Y2GaSnGe (Cm) / DFT-PBEsol / isotropic aggregate V_S: 2.397 km s⁻¹ / θ_D^el: 280.7 K
ordered FeCoPd2As0.5P1.5 (#42) / MACE-MPA-0 (machine-learned potential) / isotropic aggregate V_S: 2.625 km s⁻¹ / θ_D^el: 373.6 K
RbAgAu2Se2 (#12) / DFT (r2SCAN) / isotropic aggregate V_S: 1.008 km s⁻¹ / θ_D^el: 107.7 K
NbCoPtAl (F222) / DFT (r2SCAN) / isotropic aggregate V_S: 2.465 km s⁻¹ / θ_D^el: 337.4 K
K2Pd3Se4 (Fmmm) / DFT-PBEsol / isotropic aggregate V_S: 1.250 km s⁻¹ / θ_D^el: 143.0 K
ordered CsTiTe1.5Se0.5 (#1) / hybrid DFT (HSE06) / isotropic aggregate V_S: 1.146 km s⁻¹ / θ_D^el: 109.6 K
Rh4Ni2In2BC (#139) / HSE03 / isotropic aggregate V_S: 2.455 km s⁻¹ / θ_D^el: 351.3 K
YMnC2 (P63/mmc) / DFT-PBEsol / isotropic aggregate V_S: 4.390 km s⁻¹ / θ_D^el: 640.7 K
Y2LuSc3Pd6 (#71) / PET-OMAD-S (machine-learned potential) / isotropic aggregate V_S: 1.818 km s⁻¹ / θ_D^el: 229.2 K
V2Co5Ni (#139) / SevenNet-l3i5 (machine-learned potential) / isotropic aggregate V_S: 3.176 km s⁻¹ / θ_D^el: 478.5 K
ordered Mo3Sb0.5As0.5 (#200) / DFT (r2SCAN) / isotropic aggregate V_S: 3.133 km s⁻¹ / θ_D^el: 416.0 K
Pb2CN2Br2 (C2/m) / DFT-PBEsol / isotropic aggregate V_S: 1.474 km s⁻¹ / θ_D^el: 174.2 K
MgTl2SiTeSe3 (#8) / DFT (r2SCAN) / isotropic aggregate V_S: 1.334 km s⁻¹ / θ_D^el: 144.8 K
Au4Ag2LiCd2 (#8) / PET-OMAD-S (machine-learned potential) / isotropic aggregate V_S: 1.513 km s⁻¹ / θ_D^el: 197.6 K
ordered LaZn3Si0.5Ge0.5 (#38) / MACE-MPA-0 (machine-learned potential) / isotropic aggregate V_S: 2.552 km s⁻¹ / θ_D^el: 313.4 K
LaCu2Au (Cmcm) / DFT (r2SCAN) / isotropic aggregate V_S: 1.643 km s⁻¹ / θ_D^el: 202.1 K